Simulation summary

compound & space group & method & formation energy [eV per atom] \\
\hline
BiAsTeSe2 & R3m & rev-vdW-DF2 & -0.22 \\
ZnH$_{2}$C$_{4}$O$_{4}$ & C2/c, No. 15 & r²SCAN & -0.81 \\
Fe-Co compound Fe$_{7}$Co & Im-3m, No. 229 & r²SCAN & -0.06 \\
La-Mg-Al compound La$_{2}$MgAl$_{3}$ & R-3m, No. 166 & r2SCAN+rVV10 & -0.45 \\
Ca$_{7}$Ce$_{8}$Re$_{8}$AgH$_{48}$ & F-43m, No. 216 & r²SCAN & -0.56 \\
ZnZrNb$_{2}$O$_{8}$ (zinc zirconium niobium oxide) & C2/c, No. 15 & r2SCAN+rVV10 & -2.97 \\
Zr3NbC4 & C2/m & r²SCAN & -0.93 \\
CsSbCl$_{4}$ & C2/m, No. 12 & vdW-DF3-opt2 & -1.49 \\
Y$_{5}$Cu$_{2}$Te$_{2}$ (yttrium copper telluride) & Cmce, No. 64 & r2SCAN+rVV10 & -0.79 \\
Ni$_{2}$Mn$_{3}$O$_{8}$ (nickel manganese oxide) & C2/m, No. 12 & HSE & -1.61 \\
MnCd$_{4}$In$_{8}$Sn$_{3}$As$_{16}$ & I-4m2, No. 119 & r2SCAN+rVV10 & -0.24 \\
Cu-Hf-In compound Cu$_{2}$HfIn & P6$_{3}$/mmc, No. 194 & r²SCAN & -0.22 \\
CdMnCr4S8 & F-43m & r²SCAN & -1.06 \\
LiGeSbSe$_{3}$ & P2$_{1}$, No. 4 & r2SCAN+rVV10 & -0.53 \\
Pd$_{2}$Sb (palladium antimonide) & Cmc2$_{1}$, No. 36 & r²SCAN & -0.45 \\
NaZnAs (sodium zinc arsenide) & P4/nmm, No. 129 & r2SCAN+rVV10 & -0.54 \\
In$_{7}$V$_{8}$WO$_{32}$ (indium vanadium tungsten oxide) & C2/m, No. 12 & r²SCAN & -2.26 \\
Ta3O2 & Aem2 & r²SCAN & -1.67 \\
U2Ru5In & Pbam & r²SCAN & -0.33 \\
Y4ThN5 & I4/m & r2SCAN+rVV10 & -1.99 \\
ordered Hg$_{0.75}$Cd$_{0.25}$Te & P-43m, No. 215 & r2SCANh & -0.33 \\
K$_{2}$ZnBr$_{3}$Cl & P2$_{1}$/m, No. 11 & r2SCAN+rVV10 & -1.69 \\
Hf$_{3}$Te$_{4}$ (hafnium telluride) & P6$_{3}$/m, No. 176 & r²SCAN & -0.88 \\
Hf$_{3}$C$_{2}$ (hafnium carbide) & C2/m, No. 12 & r2SCAN+rVV10 & -0.95 \\